1. monoclinic Al7La2 in C2/m, monoclinic, (112) surface plane: r²SCAN work function 3.75 eV
2. orthorhombic CrMgB4 in Pbam, orthorhombic, (010) surface plane: PBEsol work function 4.79 eV
3. orthorhombic Al2ZnNi5 in Pbam, orthorhombic, (010) surface plane, no spin: r2SCAN+rVV10 work function 4.47 eV
4. orthorhombic WTiB in Cmcm, orthorhombic, (111) surface plane: r²SCAN work function 4.65 eV
5. rhombohedral Zr9Hf3O4 in R32, rhombohedral, (01-12) surface plane: r²SCAN work function 3.13 eV
6. hexagonal AlFe3Nb2 in P6_3/mmc, hexagonal, (10-10) surface plane: r²SCAN work function 4.27 eV
7. monoclinic V2Zr2C3 in C2/m, monoclinic, (101) surface plane: r²SCAN work function 3.70 eV
8. tetragonal palladium(II) selenide in P4_2/m, tetragonal, (111) surface plane: r²SCAN work function 5.01 eV